Computed values

* Al<sub>2</sub>HgSe<sub>2</sub> (R-3m): LDA (remark: doubtful: it relaxed to a cell whose proportions differ from the given one's by over 8%) enthalpy of formation -0.45 eV/atom